ordered In0.5Ga0.5P0.5As0.5 (Pm) by HSE06@PBE => theoretical direct band gap 1.187 eV
CdGe2I6 (P-3m1), +2.25% shear strain between [11-20] and [1-100] by HSE06@PBE => theoretical direct band gap 2.740 eV
ordered Ge0.25Si0.75O2 (C2) by r²SCAN => theoretical direct band gap 5.331 eV
ZnMg5S5Se (P2) by GGA-PBEsol => theoretical direct band gap 2.871 eV